First-principles data

MoSnS₄ (Cm, monoclinic), ε_biax = +4.5% in the (100) plane, all other strains zero; rVV10 (remark: without LO-TO splitting); highest-frequency Γ mode without LO–TO splitting: 349 cm-1
Ga₆PtNiCo₄ (I4/mmm, tetragonal), P = 5 GPa; r2SCAN (remark: without LO-TO splitting); highest-frequency Γ mode without LO–TO splitting: 302 cm-1
KSbS₂ (P3̄m1, trigonal); BEEF-vdW (remark: without LO-TO splitting); highest-frequency Γ mode without LO–TO splitting: 246 cm-1
Sr2SnI6 (C2/m), -1.5% biaxial strain in the (001) plane; r2SCAN+D3(BJ) (remark: without LO-TO splitting); highest-frequency Γ mode without LO–TO splitting: 149 cm-1
TiNb₂Mg (P4/mmm, tetragonal); HSE06 (remark: without LO-TO splitting); highest-frequency Γ mode without LO–TO splitting: 256 cm-1
2H-CuScO₂, P = 2.5 GPa; r2SCAN (remark: without LO-TO splitting); highest-frequency Γ mode without LO–TO splitting: 764 cm-1
ZnNiRuSc (Pmmm, orthorhombic); PBEsol (remark: without LO-TO splitting); highest-frequency Γ mode without LO–TO splitting: 283 cm-1
B2 RuZr (Pm-3m); PET-OMat-S (machine-learned potential) (remark: without LO-TO splitting); highest-frequency Γ mode without LO–TO splitting: 171 cm-1
SiCl3 (R-3), at 6 GPa; LDA (remark: without LO-TO splitting); highest-frequency Γ mode without LO–TO splitting: 658 cm-1
orthorhombic copper germanide, uniaxially strained by -0.5% along [001]; r2SCAN (remark: without LO-TO splitting); highest-frequency Γ mode without LO–TO splitting: 240 cm-1
ordered Sn₀.₆Ge₀.₂Si₀.₂ (R3m, rhombohedral); r2SCAN (remark: without LO-TO splitting); highest-frequency Γ mode without LO–TO splitting: 360 cm-1
LiNaTeO₄ (I4̄, tetragonal), uniaxially strained by +2.4% along [110]; HSE06 (remark: without LO-TO splitting); highest-frequency Γ mode without LO–TO splitting: 817 cm-1
InCdTi₁₀ (C2/m, monoclinic), uniaxially strained by -3% along [100]; r2SCAN (remark: without LO-TO splitting); highest-frequency Γ mode without LO–TO splitting: 268 cm-1
AuCs₂Cl (P4/mmm, tetragonal); HSE06 (remark: without LO-TO splitting); highest-frequency Γ mode without LO–TO splitting: 100 cm-1
NiK₄Sb₂S₈ (P1̄, triclinic); LDA (remark: without LO-TO splitting); highest-frequency Γ mode without LO–TO splitting: 384 cm-1
ordered Mg₀.₅Cd₀.₅O (Pmmn, orthorhombic); PBEsol (remark: without LO-TO splitting); highest-frequency Γ mode without LO–TO splitting: 502 cm-1
cadmium metaborate (Cccm, orthorhombic); r2SCAN (remark: without LO-TO splitting); highest-frequency Γ mode without LO–TO splitting: 1236 cm-1
Sn₂ZnFeO₆ (R3, rhombohedral); SevenNet-l3i5 (machine-learned potential) (remark: without LO-TO splitting); highest-frequency Γ mode without LO–TO splitting: 555 cm-1
CuAgF₆ (P312, trigonal), +1.2% [112̄0]/[11̄00] shear strain; HSE06 (remark: without LO-TO splitting); highest-frequency Γ mode without LO–TO splitting: 527 cm-1
Pt₄Ir (I4/m, tetragonal), uniaxially strained by +1% along [110]; HSE06 (remark: without LO-TO splitting); highest-frequency Γ mode without LO–TO splitting: 180 cm-1
CaLa2ZrO6 (R3); SevenNet-l3i5 (machine-learned potential) (remark: without LO-TO splitting); highest-frequency Γ mode without LO–TO splitting: 611 cm-1
ordered Sr₀.₈Ba₀.₂O (I4/mmm, tetragonal); r2SCAN (remark: without LO-TO splitting); highest-frequency Γ mode without LO–TO splitting: 448 cm-1
CaF2-type iron disilicide, biaxially strained by +3.6% in the (001) plane; PET-OMat-S (machine-learned potential) (remark: without LO-TO splitting); highest-frequency Γ mode without LO–TO splitting: 326 cm-1
Pt₂ZrS₂Te₄ (P3m1, trigonal); rVV10 (remark: without LO-TO splitting); highest-frequency Γ mode without LO–TO splitting: 277 cm-1